Calculated properties

[DFT-r2SCAN] Pt2Si (I4/mmm, tetragonal), in tension along [100], other stresses relaxed: distance between the Pt-Si neighbours that the load stretches most (at 0% tensile strain) = 2.471 Å, distance between the Pt-Si neighbours that the load stretches most (at 1% tensile strain) = 2.481 Å, distance between the Pt-Si neighbours that the load stretches most (at 2.5% tensile strain) = 2.499 Å, distance between the Pt-Si neighbours that the load stretches most (at 5% tensile strain) = 2.530 Å, distance between the Pt-Si neighbours that the load stretches most (at 7.5% tensile strain) = 2.563 Å, distance between the Pt-Si neighbours that the load stretches most (at 8.8% tensile strain) = 2.580 Å